{"compound": "ordered GeSe₀.₇₅S₀.₂₅", "space_group": "P-1, no. 2", "method": "strained cells' levels (r2SCAN, without spin-orbit coupling)", "CBM deformation potential E_def [eV]": 4.7}
{"compound": "ScBi₂Se₄Cl", "space_group": "C2/m, no. 12", "method": "strained cells' levels (r2SCAN, without spin-orbit coupling)", "CBM deformation potential E_def [eV]": 2.2}
{"compound": "Ga2SiS", "space_group": "I-42d", "method": "strained cells' levels (r2SCAN, without spin-orbit coupling)", "CBM deformation potential E_def [eV]": 2.8}
{"compound": "ordered AgIn₀.₅Al₀.₅Se₂", "space_group": "I-4, no. 82", "method": "strained cells' levels (r2SCAN, without spin-orbit coupling)", "CBM deformation potential E_def [eV]": 4.5}
{"compound": "wurtzite-derived Mg₂PN₃", "method": "strained cells' levels (r2SCAN, without spin-orbit coupling)", "CBM deformation potential E_def [eV]": 6.0}
{"compound": "BaCuSiTe3", "space_group": "Pc", "method": "strained cells' levels (r2SCAN, without spin-orbit coupling)", "CBM deformation potential E_def [eV]": 1.4}
{"compound": "SrB₂O₄", "space_group": "Pbcn, no. 60", "method": "strained cells' levels (r2SCAN, without spin-orbit coupling)", "CBM deformation potential E_def [eV]": 2.3}
{"compound": "tetradymite-type Bi2Te2Se", "space_group": "R-3m", "system": "temperature: 600, bands: hse06, carriers: electrons, doping: 19", "method": "strained cells' levels (r2SCAN, without spin-orbit coupling)", "CBM deformation potential E_def [eV]": 4.6}
{"compound": "Li2SnS3", "space_group": "C2/c", "method": "strained cells' levels (r2SCAN, without spin-orbit coupling)", "CBM deformation potential E_def [eV]": 1.2}
{"compound": "ordered CdTe₀.₂S₀.₈", "space_group": "I-4, no. 82", "system": "temperature: 600, bands: hse06, carriers: electrons, doping: 19", "method": "strained cells' levels (r2SCAN, without spin-orbit coupling)", "CBM deformation potential E_def [eV]": 4.2}
{"compound": "ordered Hg₀.₅Zn₀.₅Se₀.₅S₀.₅", "space_group": "R3m, no. 160", "method": "strained cells' levels (r2SCAN, without spin-orbit coupling)", "CBM deformation potential E_def [eV]": 5.3}
{"compound": "orthorhombic ZnGeN₂", "space_group": "Pna2₁, no. 33", "method": "strained cells' levels (r2SCAN, without spin-orbit coupling)", "CBM deformation potential E_def [eV]": 6.9}